{"formula": "K2TlCl3", "sg": "#71", "xc": "r2SCAN+D3(BJ)-ATM", "ΔE_f [eV per atom]": -1.93}
{"formula": "Zr2Ge", "sg": "#140", "xc": "PBEsol", "ΔE_f [eV per atom]": -0.81}
{"formula": "WMo3Se4Te4", "sg": "Cm", "case": "sheet, 1 layer", "xc": "PET-OMat-S+D3(BJ) (machine-learned potential)", "ΔE_f [eV per atom]": -0.29}
{"formula": "V3CrRu4", "sg": "#229", "xc": "SevenNet-l3i5 (machine-learned potential)", "ΔE_f [eV per atom]": -0.19}
{"formula": "YTaN2O", "sg": "Pmc21", "xc": "r2SCAN", "ΔE_f [eV per atom]": -2.23}
{"formula": "Ti3Mo5", "sg": "#12", "xc": "SevenNet-l3i5 (machine-learned potential)", "ΔE_f [eV per atom]": -0.19}
{"formula": "W2S3", "sg": "#11", "xc": "r2SCAN", "ΔE_f [eV per atom]": -0.60}
{"formula": "ordered Tl2In1.5Ga0.5C3", "sg": "#6", "xc": "PET-MAD-S 1.6 (machine-learned potential)", "ΔE_f [eV per atom]": 1.18}
{"formula": "BaSr2TiAl2O9", "sg": "#164", "xc": "r2SCAN", "ΔE_f [eV per atom]": -3.07}
{"formula": "Yb2Pd5Pt", "sg": "I4/mmm", "xc": "PET-OMat-S (machine-learned potential)", "ΔE_f [eV per atom]": -0.95}
{"formula": "ordered HgSe0.25S0.75", "sg": "#6", "xc": "PET-OMat-S+D3(BJ) (machine-learned potential)", "ΔE_f [eV per atom]": -0.17}
{"formula": "strontium selenite (SrSeO3)", "sg": "#11", "observed": "SrSeO3 (phase not stated): formation enthalpy = -1051.8 kJ/mol (298.15 K, reaction calorimetry)", "xc": "HSE06", "remark": "doubtful: it includes the strain energy of another functional's geometry", "ΔE_f [eV per atom]": -1.95}